Computed values

formula & symmetry & theory & density of states within about 0.4 eV of the Fermi energy [states/eV per atom] \\
\hline
Ba$_{5}$Si$_{3}$ & P4/ncc & revPBE & 0.621 \\